First-principles data

| compound | symmetry | functional | remark | result |
|---|---|---|---|---|
| orthorhombic intermetallic Sc5ZrIr6 | No. 71 | r2SCAN meta-GGA | elastically unstable | single-crystal elastic constant C11 291 GPa; single-crystal elastic constant C12 136 GPa; single-crystal elastic constant C13 118 GPa; single-crystal elastic constant C22 272 GPa; single-crystal elastic constant C23 136 GPa; single-crystal elastic constant C33 291 GPa |
| tetragonal intermetallic La2YFeBi | No. 123 | r2SCAN+rVV10 | - | single-crystal elastic constant C11 109 GPa; single-crystal elastic constant C12 31.0 GPa; single-crystal elastic constant C13 38.1 GPa; single-crystal elastic constant C33 93.8 GPa; single-crystal elastic constant C44 43.7 GPa; single-crystal elastic constant C66 37.5 GPa |
| AgSn3Se4 | Cmmm | r2SCAN+rVV10 | - | single-crystal elastic constant C44 16.3 GPa; single-crystal elastic constant C55 39.4 GPa; single-crystal elastic constant C66 15.1 GPa |
| monoclinic Ba2ClF7Zn2 | No. 11 | r2SCAN meta-GGA | - | single-crystal elastic constant C11 91.0 GPa; single-crystal elastic constant C12 43.8 GPa; single-crystal elastic constant C13 39.6 GPa; single-crystal elastic constant C22 123 GPa; single-crystal elastic constant C23 53.2 GPa; single-crystal elastic constant C33 109 GPa |
| monoclinic Mg2IrGe2 (magnesium iridium germanide) | No. 12 | r2SCAN meta-GGA | - | single-crystal elastic constant C44 23.1 GPa; single-crystal elastic constant C55 54.0 GPa; single-crystal elastic constant C66 32.8 GPa; single-crystal elastic constant C15 5.2 GPa; single-crystal elastic constant C25 12.1 GPa; single-crystal elastic constant C35 5.1 GPa |
| Mn2ZnGa2 | C2/m | r2SCAN meta-GGA | - | single-crystal elastic constant C11 138 GPa; single-crystal elastic constant C12 47.7 GPa; single-crystal elastic constant C13 44.8 GPa; single-crystal elastic constant C22 126 GPa; single-crystal elastic constant C23 40.3 GPa; single-crystal elastic constant C33 144 GPa |
| tetragonal intermetallic Rh2PtSn | No. 123 | r2SCAN meta-GGA | - | single-crystal elastic constant C11 327 GPa; single-crystal elastic constant C12 157 GPa; single-crystal elastic constant C13 188 GPa; single-crystal elastic constant C33 300 GPa; single-crystal elastic constant C44 123 GPa; single-crystal elastic constant C66 108 GPa |
| tetragonal intermetallic Y6PdZn | No. 139 | r2SCAN meta-GGA | - | single-crystal elastic constant C11 80.3 GPa; single-crystal elastic constant C12 38.6 GPa; single-crystal elastic constant C13 38.4 GPa; single-crystal elastic constant C33 70.2 GPa; single-crystal elastic constant C44 34.9 GPa; single-crystal elastic constant C66 33.9 GPa |
| triclinic Ba6Co25S27 (barium cobalt sulfide) | No. 2 | r2SCAN meta-GGA | - | single-crystal elastic constant C11 84.1 GPa; single-crystal elastic constant C12 31.2 GPa; single-crystal elastic constant C13 33.4 GPa; single-crystal elastic constant C22 83.6 GPa; single-crystal elastic constant C23 33.3 GPa; single-crystal elastic constant C33 83.4 GPa |
| Cu3Ti2Nb2O12 | C2/m | r2SCAN meta-GGA | - | single-crystal elastic constant C44 88.3 GPa; single-crystal elastic constant C55 155 GPa; single-crystal elastic constant C66 87.3 GPa; single-crystal elastic constant C15 1.6 GPa; single-crystal elastic constant C25 0.3 GPa; single-crystal elastic constant C35 -3.4 GPa |
| monoclinic Ca5Co2Sc2O12 (calcium cobalt scandium oxide) | No. 5 | r2SCAN+U | - | single-crystal elastic constant C44 56.4 GPa; single-crystal elastic constant C55 95.0 GPa; single-crystal elastic constant C66 66.6 GPa; single-crystal elastic constant C15 57.0 GPa; single-crystal elastic constant C25 -2.8 GPa; single-crystal elastic constant C35 18.9 GPa |
| monoclinic CN2Y6 | No. 12 | r2SCAN+rVV10 | - | single-crystal elastic constant C44 50.4 GPa; single-crystal elastic constant C55 48.4 GPa; single-crystal elastic constant C66 31.8 GPa; single-crystal elastic constant C15 -22.3 GPa; single-crystal elastic constant C25 13.6 GPa; single-crystal elastic constant C35 32.7 GPa |
| tetragonal intermetallic Pt3AuZn2 | No. 123 | r2SCAN meta-GGA | - | single-crystal elastic constant C11 295 GPa; single-crystal elastic constant C12 129 GPa; single-crystal elastic constant C13 182 GPa; single-crystal elastic constant C33 218 GPa; single-crystal elastic constant C44 68.8 GPa; single-crystal elastic constant C66 46.6 GPa |
| monoclinic Ca2CoIrO6 (calcium cobalt iridium oxide) | No. 14 | r2SCAN+U | - | single-crystal elastic constant C44 85.0 GPa; single-crystal elastic constant C55 69.1 GPa; single-crystal elastic constant C66 57.5 GPa; single-crystal elastic constant C15 6.0 GPa; single-crystal elastic constant C25 -2.2 GPa; single-crystal elastic constant C35 4.3 GPa |
| trigonal intermetallic PdAuIn2 | No. 164 | r2SCAN meta-GGA | - | single-crystal elastic constant C11 98.7 GPa; single-crystal elastic constant C12 96.1 GPa; single-crystal elastic constant C13 71.4 GPa; single-crystal elastic constant C33 193 GPa; single-crystal elastic constant C44 31.8 GPa; single-crystal elastic constant C14 2.1 GPa |
| triclinic CoNb3O24P6 | No. 1 | r2SCAN+U | - | single-crystal elastic constant C11 132 GPa; single-crystal elastic constant C12 34.2 GPa; single-crystal elastic constant C13 52.3 GPa; single-crystal elastic constant C22 140 GPa; single-crystal elastic constant C23 51.6 GPa; single-crystal elastic constant C33 69.0 GPa |
| orthorhombic La2RuSi (lanthanum ruthenium silicide) | No. 38 | r2SCAN meta-GGA | - | single-crystal elastic constant C44 26.5 GPa; single-crystal elastic constant C55 10.2 GPa; single-crystal elastic constant C66 25.8 GPa |
| orthorhombic intermetallic WMo3 | No. 65 | r2SCAN meta-GGA | - | single-crystal elastic constant C44 169 GPa; single-crystal elastic constant C55 117 GPa; single-crystal elastic constant C66 118 GPa |
| monoclinic intermetallic Nb4FeRu5 | No. 12 | r2SCAN meta-GGA | - | single-crystal elastic constant C46 -6.8 GPa |
| petedunnite (CaZnSi2O6) | C2/c | r2SCAN meta-GGA | - | single-crystal elastic constant C46 5.7 GPa |
| tetragonal intermetallic Zr2Ag | No. 139 | r2SCAN meta-GGA | - | single-crystal elastic constant C11 165 GPa; single-crystal elastic constant C12 59.0 GPa; single-crystal elastic constant C13 96.3 GPa; single-crystal elastic constant C33 136 GPa; single-crystal elastic constant C44 65.0 GPa; single-crystal elastic constant C66 32.9 GPa |
| monoclinic intermetallic ZrAu2Zn6 | No. 12 | r2SCAN meta-GGA | - | single-crystal elastic constant C46 14.2 GPa |
| hexagonal N2STi4Zn | No. 187 | r2SCAN meta-GGA | - | single-crystal elastic constant C11 309 GPa; single-crystal elastic constant C12 93.5 GPa; single-crystal elastic constant C13 96.1 GPa; single-crystal elastic constant C33 294 GPa; single-crystal elastic constant C44 119 GPa |
| monoclinic Hf2TaSe6 (hafnium tantalum selenide) | No. 12 | r2SCAN+rVV10 | - | single-crystal elastic constant C11 44.4 GPa; single-crystal elastic constant C12 17.4 GPa; single-crystal elastic constant C13 39.7 GPa; single-crystal elastic constant C22 131 GPa; single-crystal elastic constant C23 17.9 GPa; single-crystal elastic constant C33 64.7 GPa |